Calculated properties

- lithium magnesium cobalt chloride (Li$_2$MgCoCl$_6$) (#146): r2SCAN+U hole mass (in the ab plane) 4.1 m_e, hole mass (along c) 3.3 m_e
- BaSr$_2$CaAu intermetallic (#123): r2SCAN meta-GGA bulk modulus 20 GPa